{"formula": "wurtzite AlN", "sg": "P63mc", "case": "Hf on Al's site next to Zn on Al's site, charge +1, spin 1/2, about Cs symmetry, nucleus: N with 4 Al at 1.89 to 1.90 Å, 2.92 Å from the atom with the most spin", "xc": "DD-PBE0 on HSE06 geometries", "¹⁴N isotropic hyperfine coupling constant [MHz]": 2.58, "dipolar hyperfine coupling T of ¹⁴N (A∥ = A_iso + 2T) [MHz]": 2.75, "quadrupolar coupling constant CQ for nitrogen-14 [MHz]": 0.34, "spin density integrated over the atom's Voronoi cell [electrons]": 0.048}